Simulation summary

Task: estimate the r2SCAN+rVV10 result for Pt8Te in P-3m1, No. 164.
Answer: magnetic moment 0.00 μB per atom

Q: What does r2SCAN+rVV10 give for ScWO3(OH)3 in P63?
A: The magnetic moment is 0.00 μB per atom.